Calculated properties

Crystal	Space group	Theory	Result
ScZrTiIn	P4/nmm	DFT (r2SCAN)	density of states at the Fermi level 0.85 per eV per atom
Zr5SbP2	I4/mcm, #140	DFT (r2SCAN)	computed SOC-corrected band gap 0.00 eV
NH4HCO3	Pccn	r²SCAN+rVV10	computed direct gap Eg^dir 5.88 eV
BaPb2SnBr8	P2/m	r²SCAN+rVV10	effective mass of electrons 0.65 m0